Simulation summary

- reactant complex of the gas-phase abstraction Ru(dmpd)2 + H → Ru(CH3C(CH2)CHC(CH2)CH2)(dmpd) + H2, doublet; dmpd: 2,4-dimethylpentadienyl: ωB97X-D3(BJ) d(C–H) for the bond broken by the reaction 1.10 Å, bond order (Mayer) of the C–H bond broken on going from reactants to products 0.96, interatomic distance for the H-H bond made in the reaction 2.44 Å, bond order (Mayer) of the H-H bond created by the reaction 0.00
- H interstitial near the interface between HfO₂/SiO₂ and Si₀.₇₅Ge₀.₂₅(001) strained to Si, 0.7 Å into the amorphous SiO2 from interface 4, the lower (001) face of Si0.75Ge0.25 against SiO2, bonded to 1 O at charge +1, bonded to 1 Si at charge -1, Fermi level at the VBM of Si0.75Ge0.25, against H2 molecules: r2SCAN (remark: one site in one model; the defect moves or rebonds away from this site; not checked against measurements) formation energy of the defect with charge q = 0 1.29 eV
- GeH₄/bixbyite-Y₂O₃(111) (clean surface), molecular adsorption, coverage 0.52 nm⁻²: ωB97M-V//r2SCAN+rVV10 (remark: not checked against measurements) adsorption energy E_ads (negative = exothermic) -0.47 eV
- an extra H atom in amorphous MoN, in one cell, at the most stable site, with nearby atoms N 1.03, Mo 2.48, N 2.61 Å away, without zero-point energy: PBEsol on rescaled r2SCAN geometries (remark: not checked against measurements; a learned potential made the glass) energy change per atom on dissolving from H₂ gas into the most stable site -0.45 eV
- vacant O site with 2 N occupying 2 adjacent O sites, near the amorphous Al₂O₃/amorphous InGaZn₄O₇ interface, 0.1 Å from interface 1 on the amorphous Al₂O₃ side: HSE06 (remark: one site in one model; the defect moves or rebonds away from this site) total spin magnetic moment (q = 0) 0.00 μ_B
- non-crystalline In–Ga–Zn oxide with [In]:[Ga]:[Zn] = 2:1:1, O atom (bonded to 3 In at 2.07 to 2.20 Å), sample 5, generated by quenching, no defect introduced: r2SCAN (remark: such values missed their lab check; a learned potential made the glass) ¹⁷O NMR quadrupolar coupling parameter C_Q 4.13 MHz, quadrupole asymmetry parameter η 0.25
- the reaction NO* → N* + O* on N/Ti-terminated TiN(100): rev-vdW-DF2 (remark: this method missed its lab check) reaction barrier measured from the adsorbed reactant 0.88 eV
- AlN glass, reaction Al-N + HCl → Al-Cl + H-N of one molecule with one Al-N bond, at one 1.86 Å bond picked for a low transition state and for a low product, with the attacked Al bonded to 4 N, and the leaving N to 4 Al at angles of 86°, 107° and 162° to the bond, in the product: r2SCAN+rVV10 (remark: a learned potential made the glass; other bonds change too; the molecule falls apart with no barrier; the attacked bond doesn't fully break) Al···N separation of the attacked centre and the leaving atom 2.00 Å, internuclear distance r between the attacked aluminum and the chlorine of the attacking molecule 2.57 Å, separation of the migrating hydrogen from the molecule-derived chlorine 2.22 Å, distance of the transferred hydrogen atom from the leaving nitrogen atom 1.04 Å
- amorphous InGaZnO4 of low density (4.75 g/cm³), O atom (bonded to 1 In, 1 Ga and 1 Zn at 1.84 to 2.05 Å) (the lower in coupling of 2 such), defect-free, quenched sample 5: r2SCAN (remark: such values missed their lab check; a learned potential made the glass) ¹⁷O NMR quadrupolar coupling parameter C_Q 4.47 MHz, quadrupole asymmetry parameter η 0.40
- Hf₀.₅Zr₀.₅O₂ in the polar orthorhombic Pca2_1 structure with Sc replacing 6.25% of the cations and O vacancies on 1.56% (compensating) and 1.56% (uncompensated) of the O sites, zero stress, single Hf₁₅Zr₁₅Sc₂O₆₂ SQS cell, homogeneous polarization switching with polar and spacer layers interchanged: r2SCAN+rVV10 (remark: not checked against measurements) total energy change on polarization reversal with the dopant configuration frozen 18.5 meV per formula unit, c-axis spontaneous polarization, half the polarization change on switching 48.4 μC/cm2
- non-crystalline In–Ga–Zn oxide with [In]:[Ga]:[Zn] = 4:2:3, O atom (bonded to 2 In and 2 Zn; 3.03 Å from the defect) at an O vacancy holding one H (charge +1; as H on metal; the missing O was bonded to 1 In, 1 Ga and 2 Zn; nearest metals Zn at 1.9 Å, Zn at 2.0 Å, Ga at 2.9 Å, Ga at 3.0 Å and In at 3.7 Å): HSE06 on r2SCAN geometries (remark: such values missed their lab check; a learned potential made the glass; includes a lasting rearrangement of the glass) ¹⁷O NMR quadrupolar coupling parameter C_Q 2.84 MHz
- second transition state in the aqueous cleavage of the Si-O bond of Si(OH)F2-OH by water, 3 further explicit waters, in pure water, associative path; at this point: Si-O breaks and 2 H transfers: B3LYP-D4/C-PCM Si–O distance to the leaving group 1.804 Å, absolute value of the imaginary frequency 206 cm^-1
- amorphous In-Ga-O with In:Ga = 1:2, In atom (neighbours O at 2.04, 2.09, 2.17, 2.17 and 2.25 Å; nearest metal Ga at 3.14 Å; 4.07 Å from the defect) at interstitial H (charge 0; as H on metal; nearest metals Ga at 2.0 Å, Ga at 2.7 Å, Ga at 2.8 Å, Ga at 3.0 Å and Ga at 3.1 Å): r2SCAN (remark: a learned potential made the glass; this form is never the stable one in HSE06) s-projected atomic spin population (PAW sphere) 0.002 electrons, np↑ − np↓ within the atomic PAW sphere 0.001 electrons, d-projected spin population within the atomic PAW sphere 0.001 electrons
- In4 Pd2 Y5 (Pbam), r2SCAN cell and atomic positions, with b > a > c: r2SCAN+SOC + Boltzmann transport with a constant mean free path (remark: the same calculation in r2SCAN missed its lab check; a component's sign depends on the scattering that is assumed; so anisotropic that a polycrystal's value can lie far from the mean) ordinary Hall effect (OHE) coefficient in a weak a-axis magnetic field at 295 K (negative for electrons) -3.55 ×10⁻¹⁰ m³/C, ordinary RH at 295 K (H ∥ b, low-field limit, negative if electron-like) 0.648 ×10⁻¹⁰ m³/C, ordinary Hall resistivity per unit field ρH/B at 295 K for weak B along c (negative for electron-like conduction) -5.37 ×10⁻¹⁰ m³/C, low-field ordinary Hall constant at 295 K, averaged over field directions (positive if hole-like) -2.76 ×10⁻¹⁰ m³/C
- SiF⁻ + H dissociation channel of isolated SiHF⁻: ωB97M-V//ωB97X-D3(BJ) (remark: not checked against measurements) dissociation energy at 0 K 3.06 eV
- Si dangling bond back-bonded to three O atoms near the SiO₂/Si(001) interface, 3.1 Å from interface 1 on the amorphous SiO₂ side: TASK (remark: one site in one model; the same calculation in HSE06 missed its lab check) Hubbard U of the defect level, U_eff, with q = 0 as the middle charge state 1.97 eV
- elementary step CH₃CH₂CH₂C* + * → CH₃CH₂CHC* + H* on Rh(111): harmonic transition-state theory on r2SCAN+rVV10//rev-vdW-DF2 (remark: the same calculation in rev-vdW-DF2 missed its lab check on barriers; the slab's lower magnetic state isn't used) log10(kf/s⁻¹) at 200 °C 7.0, log10(kf/s⁻¹) at 300 °C 8.1, log10(kf/s⁻¹) at 400 °C 8.8, log10 kb (s⁻¹ per site, unit coverages) at 300 °C 6.6
- the reaction SiCl3I* → SiCl3* + I* on Si-terminated hexagonal MoSi2(10-11): RPBE//rev-vdW-DF2 transition-state energy referenced to the vapor-phase reactant 0.86 eV
- amorphous In-Ga-Zn oxide (In:Ga:Zn = 4:1:1), O atom (bonded to 2 In and 2 Zn at 1.99 to 2.25 Å), defect-free, quenched sample 1: LAK on r2SCAN geometries (remark: such values missed their lab check; a learned potential made the glass; the sign means little, as η is near 1) ¹⁷O NMR quadrupolar coupling parameter C_Q -1.46 MHz
- an isolated pair of neutral S and Pt atoms, lowest electronic state found, classical scattering by the repulsive part of the potential, by centre-of-mass energy: scalar-relativistic CCSD(T) (remark: not checked against measurements) σMT(E = 100 eV) 3.97 Å², σMT(E = 300 eV) 2.57 Å², σMT(E = 1000 eV) 1.39 Å²
- adsorbed W monomer on the clean (001) surface of beta-Mo₂N: transition-state theory on RPBE with rev-vdW-DF2's prefactor (remark: the same calculation in r2SCAN+rVV10 missed its lab check on barriers; the adatom is metastable, as it's lower once it enters or rearranges the surface) per-path rate constant for hopping in the lowest-barrier direction at 25 °C 2.1e-05 s⁻¹, per-path rate constant for hopping in the lowest-barrier direction at 100 °C 0.054 s⁻¹, per-path rate constant for hopping in the lowest-barrier direction at 250 °C 420 s⁻¹, per-path rate constant for hopping in the lowest-barrier direction at 400 °C 60000 s⁻¹
- bare RuAl(110) surface, surface Ru atom (bonded to 6 Al and 4 Ru, and to 2 Cl of the adsorbate; 0.2 Å above the adsorbate-free surface's top heavy atom) beside reacted WCl6 (split into Cl4W (on Al and Ru) and 2 × Cl (on Al and Ru)), at a coverage of 1.00/nm²: r2SCAN+rVV10 (remark: other products may be lower) shortest Ru–Al bond 2.57 Å, Ru-Al bond length (max) 2.70 Å, shortest Ru–Ru bond length 2.89 Å, largest bonded Ru–Ru distance 3.13 Å, shortest Ru(surface)–Cl(adsorbate) bond length 2.50 Å, longest Ru–Cl(ads) bond length 2.51 Å
- clean Co(0001), ordered monolayer of the alcohol C4H10O (R-OH → RO* + ½ H2, R = butyl), packing density 4.76 molecules/nm², 1 per supercell: rev-vdW-DF2 number of gauche defects in the tails 0 per cell, avg. no. of bonds to substrate 3 per molecule, average length of the bonds between the molecule's oxygen and surface cobalt 1.99 Å
- polycrystalline fcc Au conductor line with an insulating liner 1 nm thick, trench twice as deep as wide, 295 K, diffuse walls, grain length three times the conductor's width: LAK + a Boltzmann-Landauer line model (remark: not checked against measurements; some of the line model's inputs missed their lab checks; the functionals differ widely on the bulk resistivity; the grain boundaries' resistance may not be converged; the grain boundaries' resistance may depend on the cell) per-length wire resistance in a 12 nm wide trench 504 Ω/μm
- a-SiO₂ surface at a coverage of 4.1 OH/nm², band of the torsion of OH bonded to Si (mixed with the motion of the slab's own bonds; skeletal bend at Si bonded to four O; the lower in wavenumber of 2 such; one mode per cell) at the reacting site after the step O-H* + Hf(NEtMe)4 → O-Hf(NEtMe)3* + HNEtMe, 1.5 nm² per periodic cell: r2SCAN+rVV10 (remark: one small patch, and a learned potential made the glass; the product may have lower forms; less sure, as it couples to atoms that were held) weight of the assigned motion in the band 47 %
- isolated Ti atom on free-standing monolayer 1H-MoS₂ stretched biaxially by 6%, with two closest-spaced S vacancies on opposite faces: RPBE on r2SCAN+rVV10 geometries (remark: not checked against measurements; the saddle is unconfirmed; assumes that the spin changes freely; leaving the opening costs more) through-plane migration barrier across the sheet from the landing site 1.20 eV
- fcc iridium, geometry optimized at the r²SCAN level: PBEsol + Boltzmann transport with a constant mean free path (remark: not checked against measurements) orbital magnetoresistance with the field perpendicular to the current (three-axis average, field × mean free path = 100 T nm) 0.44 %, orbital magnetoresistance with the field perpendicular to the current (three-axis average, field × mean free path = 1000 T nm) 15 %, orbital LMR at B × MFP = 100 T nm (mean of three axes) 0.14 %, orbital LMR at B × MFP = 1000 T nm (mean of three axes) 5.8 %
- m-hafnium oxide, Al substituting for Hf (AlHf), net charge +1, spin quantum number 1, approx. C1 local symmetry: PBEsol on HSE06 geometries (remark: a lower, rearranged state exists) total spin-up minus spin-down population of the Al atoms -0.01 electrons, total spin-up minus spin-down population of the Hf atoms -0.06 electrons, total spin-up minus spin-down population of the O atoms 2.06 electrons
- a-Al₂O₃ with OH coverage of 7.2 nm⁻², surface Al atom (bonded to 4 O, and to Br of the adsorbate; 1.4 Å below the adsorbate-free surface's top heavy atom) beside reacted SiBr4 (split into Br3HOSi (with OH from the slab, with no bond to the surface) and Br (on Al)), at a coverage of 0.90/nm²: r2SCAN ΔSCF on r2SCAN+rVV10 geometries (remark: its lab check passed, but had no case like this; one small patch, and a learned potential made the glass; the surface is metastable, as it has a lower form; its calibration, in a metal, may not carry over; other products may be lower) binding energy Eb of the aluminum 2p3/2 level with respect to the vacuum level of the surface without adsorbates (calibrated to one measured line) 79.73 eV
- perovskite cell of 8 CaTiO₃ units with 5 of its titanium atoms replaced by hafnium, P1, one SQS, σij = 0, pseudocubic frame with a ≤ b ≤ c: PBEsol (remark: not checked against measurements; includes local shifts around the defects) average a-axis polar displacement of titanium atoms 0.000 Å, site-averaged Ti polar displacement δb 0.080 Å, average polar displacement of Ti along c 0.077 Å
- gaseous [CuCl]2, name: copper monochloride dimer: ωB97M-V//ωB97X-D3(BJ) change in cation energy upon geometry optimization from the neutral structure -0.31 eV, ΔE for anion relaxation from the neutral geometry to a rearranged structure -1.09 eV
- anatase (titanium dioxide), Ti-vacancy-assisted migration of Ti-site W, path: the lowest for long-range travel along one line, charge -2: PBEsol (remark: not checked against measurements) lowest principal component of the activation elastic dipole tensor, transition state minus the orientation average of the ground state (positive if the crystal expands) -9.3 eV, ΔP2 (ΔP1 ≤ ΔP2 ≤ ΔP3), principal values of the saddle-point elastic dipole minus the orientation-averaged ground-state dipole, positive = expansive -8.8 eV, maximum eigenvalue of the elastic dipole difference P_saddle − ⟨Pgs⟩, with ⟨ ⟩ the average over orientations (positive = expansive) 9.5 eV